DFT results

compound; case; theory; remark; ΔE_seg (bulk interstitial reference in IrAl, negative = segregation favored) [eV]
interstitial C at the metastable form of the coincidence interface of IrAl(110) with O-terminated α-quartz SiO2(0001); most stable interstitial site, one solute atom per 1.27 nm², matched at 10:6 surface cells, rotated by 0°, SiO2 strained by 1.4% and -0.6%; r²SCAN; "not checked against measurements; an idealized interface, with no sites tried inside the SiO2; the partner has distorted; the clean interface may be only metastable; the host has moments that may be an artifact"; -5.11